At the DFT-PBE level, a (112̄0)-oriented wurtzite Si₀.₅Ge₀.₅ surface (P6₃mc) (H-terminated 11.9 Å slab) shows an excess energy per unit surface area vs. the bulk and free H₂ molecules of 0.246 J/m².